crystal  space group  functional  remark  formation energy [eV/atom]  lab value
monoclinic Co10NbTa  C2/m  SCAN+rVV10  doubtful: it includes the strain energy of another functional's geometry  -0.04  -
monoclinic Hf2HgZnLa2As6  Pm  PET-OMat-S (machine-learned potential)  -  -0.83  -
hexagonal YFrS2  P63/mmc  PET-MAD-S 1.6+D3(BJ) (machine-learned potential)  -  -2.17  -
orthorhombic TaAgTlKSe4  I222  PBEsol  -  -0.64  -
NiZn2Al6  P-62m  HSE06  -  -0.15  -
cubic ZnPdRhCd  F-43m  rSCAN  -  -0.37  -
rhombohedral In2B5Sb7  R3m  optB88-vdW  doubtful: it includes the strain energy of another functional's geometry  0.36  -
tetragonal Ga2CaSiN4  I-42m  PET-MAD-S 1.6 (machine-learned potential)  -  -0.96  -
Hf2ZrVN4  P4mm  PET-OMat-S (machine-learned potential)  not the ground state  -1.59  -
orthorhombic TiNbHf2N4  Pmm2  PBEsol  -  -1.71  -
rhombohedral cadmium metastannate  R3c  HSE06  -  -1.43  -
rhombohedral Ba4N2FCl  R-3m  HSE06  -  -1.59  -
rhombohedral RuOs3Se8  R-3  r2SCAN  -  -0.34  -
Ga5N2P2As  R3m  HSE06  -  -0.21  -
tetragonal Ga5IrSc  P4/mmm  BLYP  -  -0.42  -
LaRuBiO6  P312  HSE06  -  -1.68  -
rhombohedral Tl2MgCaCl6  R-3  r2SCAN  -  -1.96  -
GeSi10C  P3m1  r2SCAN  -  0.17  -
YScTe  P4/nmm  SOGGA  -  -0.98  -
trigonal Ge3S3Se2Te  P3m1  optB88-vdW  doubtful: it includes the strain energy of another functional's geometry  -0.17  -
tetragonal Pd4TiZrHf6  I4mm  PET-MAD-S 1.6 (machine-learned potential)  -  -0.49  -
rhombohedral Ga2NP  R3m  r2SCAN  -  -0.31  -
orthorhombic Zn3CdTe2S2  Amm2  LDA  doubtful: it includes the strain energy of another functional's geometry  -0.53  -
cubic Pt3NiSc4Sb4  P-43m  r2SCAN  -  -1.23  -
Nb4Cu3  P6/mmm  PET-MAD-S 1.6 (machine-learned potential)  -  0.03  -
LiSbTe2  R-3m  PBEsol  -  -0.44  -
hexagonal tricopper silicide  P63/mmc  MACE-MPA-0 (machine-learned potential)  -  -0.05  Cu3Si (phase not stated): formation enthalpy = -13.6 kJ/mol
CrTiWN3  P3m1  RPA@r2SCAN  -  -0.78  -
orthorhombic Ag3ScY  Cmcm  AM05  doubtful: it includes the strain energy of another functional's geometry  -0.27  -
SnSi5C6  Pmm2  PBEsol  -  -0.05  -
VRu3O8  Immm  r2SCAN  -  -1.52  -
orthorhombic GaSc2YN4  Pmm2  RPA@r2SCAN  -  -1.32  -